Computed values

formula	system	theory	remark	EB(Ti 2p3/2) (EF = 0, calibrated to one experimental line) [eV]
clean C54-TiSi2(001)	surface Ti atom (bonded to 8 Si, and to Cl and Sn of the adsorbate; level with the adsorbate-free surface's top heavy atom; one of 2 alike) beside reacted SnCl4 (split into Cl2Sn (on Si and Ti) and 2 × Cl (on Ti)), coverage 0.64 per nm²	RPBE ΔSCF on r²SCAN+rVV10 geometries	its lab check passed, but had no case like this; the thin slab distorts; the surface is metastable, as it has a lower form; its calibration, in a metal, may not carry over; other products may be lower	454.12